{"formula": "gas-phase oxidative addition CoCp(CO) + HBr → CoHCpBr(CO)", "xc": "ωB97X-D3(BJ)", "remark": "a species has a lower, rearranged form", "d(Br–H) of the broken bond in the product [Å]": 2.67, "Mayer bond order of the broken Br-H bond in the product": 0.02, "length of the new cobalt–bromine bond in the reaction product [Å]": 2.33, "Mayer bond order of the new Co-Br bond in the product": 0.90, "length of the new cobalt–hydrogen bond in the reaction product [Å]": 1.44, "Mayer bond order of the new Co-H bond in the product": 0.81}
{"formula": "reactant-side complex (gas-phase oxidative addition, W(CO)5 + HBr → WHBr(CO)5)", "case": "singlet", "xc": "ωB97X-D3(BJ)", "Br-H internuclear distance for the bond broken in going from reactants to products [Å]": 1.43, "Mayer bond order of the Br–H bond broken in the reaction": 0.95, "distance between the W and Br atoms that become bonded in the reaction [Å]": 2.72, "W–Br Mayer BO (bond made in the reaction)": 0.38, "distance between the W and H atoms that become bonded in the reaction [Å]": 3.37, "W–H Mayer BO (bond made in the reaction)": 0.00}